Simulation summary

Compound  Symmetry  Case  Method  Result
V2BaTeO8  P2_1/c  antisite vanadium on the Te sublattice, in the growth that favours it most  r2SCAN with HSE06 band edges  formation energy in the +1 charge state with the Fermi level at the valence band maximum -0.83 eV; formation energy in the 0 charge state with the Fermi level at the valence band maximum 0.92 eV; formation energy in the -1 charge state with the Fermi level at the valence band maximum 3.39 eV
OsCoBaO6  P312  -  r2SCAN+U  EFG asymmetry parameter η at the Co site 0.29